Computed values

| compound | case | method | remark | lasting energy change (of the relaxed slab and whatever left it, at rest, over the untouched slab and the free projectile) [eV] |
|---|---|---|---|---|
| F-terminated Si(100)-(2×1) (one F per dimer atom) | one impact of a neutral 50 eV Ar atom, incident at 75° from the normal, on a line that passes 1.24 Å from F 1.5 Å above the top and 0.74 Å from F 1.5 Å above the top, slab at 0 K | r2SCAN+rVV10 on r2SCAN geometries | not checked against measurements; one trajectory, not a mean | 1.20 |